Computed values

crystal, symmetry, system, measured, theory, computed band gap [eV]
NaCl-type sodium bromide, -, "+2% uniaxial deformation along [001], cell otherwise fixed", "unstrained NaBr (rock-salt, Fm-3m): band gap 7.5 eV (approximate)", GW (G₀W₀@LDA), 6.48
V2CN, P-6m2, -, -, PW91, 0.00
CdZn₂S₃, "I4̄m2, tetragonal", -, -, GGA-PBEsol, 1.56
HfNiGe, "F4̄3m, cubic", lattice fixed to that of HfNiSn, -, GGA-PBEsol, 0.47